Simulation summary

CsBrF₂ (space group Pnnm), +1.5% (010) biaxial strain | WC | E_strained − E_unstrained 0.872 meV per atom | mean in-plane stress σ_∥ (positive = tensile) 0.341 GPa
ordered AlP₀.₇₅As₀.₂₅ (space group P-4m2), uniaxial ε_[100] = +1.6%, ε_⊥ = 0 | DFT (PBEsol) | E_strained − E_unstrained 2.417 meV per atom | uniaxial tensile stress (negative in compression) 2.328 GPa
MgIn₂SnO₆ (space group R3), uniaxial ε_[1-100] = +1%, ε_⊥ = 0 | PET-OMAD-S+D3(BJ) (machine-learned potential) | E_strained − E_unstrained 1.017 meV per atom | uniaxial tensile stress (negative in compression) 2.757 GPa
K2Li4BiSb (space group Pmm2), -2.25% uniaxial strain along [001], other dimensions held | r2SCAN meta-GGA | E_strained − E_unstrained 0.966 meV per atom | uniaxial tensile stress (negative in compression) -0.492 GPa